Calculated properties

| crystal | case | functional | remark | result |
|---|---|---|---|---|
| aqueous equilibrium [FeCl3(H2O)3]⁻ ⇌ [FeCl3(OH)]²⁻ + 2 H2O + H⁺ | - | ωB97M-V/SMD//B3LYP-D4 with 12 explicit outer waters | this method missed its lab check; the method's mean absolute error on like measurements is 1.6 log units | pKa (25 °C) 12.8; ΔG°_rxn(25 °C) 73.0 kJ mol⁻¹ |
| protolytic equilibrium [AsO(OH)3] ⇌ [AsO2(OH)2]⁻ + H⁺ in aqueous medium | - | ωB97M-V/SMD//B3LYP-D4 with 12 explicit outer waters plus a DLPNO-CCSD(T) correction found without them | the same calculation in ωB97M-V/SMD missed its lab check; the method's mean absolute error on like measurements is 1.9 log units | pKa (25 °C) 3.8 |
| loss of H⁺ and H2O from [Ga(C4H5O6)(H2O)5]²⁺ to give [Ga(C4H4O6)(H2O)4]⁺ in aqueous solution | ligand, in any protonation state: L-tartrate | ωB97M-V/C-PCM//B3LYP-D4 with no outer waters and a literature proton hydration energy | the same calculation in ωB97M-V/SMD missed its lab check | pKa (25 °C) -10.1 |
| aqueous-phase deprotonation reaction [Ga(H2PO4)(H2O)5]²⁺ → [Ga(H2PO4)(OH)(H2O)4]⁺ + H⁺ | ligand, in any protonation state: phosphate | PBE0-D3(BJ)/SMD//B3LYP-D4 with no outer waters and a literature proton hydration energy | the same calculation in ωB97M-V/SMD missed its lab check; the method's mean absolute error on like measurements is 4.1 log units | pKa (25 °C) 0.5 |